Computed values

Formula; Symmetry; System; Theory; Remark; Effective mass of electrons [m0]
Pb2Hg4SSe5; P3m1; -; SOGGA11; -; 0.16
Pb5S2Se2Te; C2/m; -; DFT (LDA); doubtful; 0.12
RbAlP; C2/m; ε_[010] = -1.6%, uniaxial; DFT-HSE06; -; 0.46
AlB3P3As; Cm; -; vdW-DF-C09; -; 0.36
Ga4Al3P6As; R3m; +1% biaxial strain in the (10-10) plane, other dimensions held; DFT-PBEsol; doubtful; 0.37
Mg2HgZnS4; P3m1; -; DFT-HSE06; -; 0.22
ordered Zr0.25Ti0.75O2; Pm; ε_[010] = +2.4%, uniaxial; DFT-PBEsol; doubtful; 3.05
C4H7BrINTe2; Cc; -; r²SCAN+SOC; doubtful; 3.65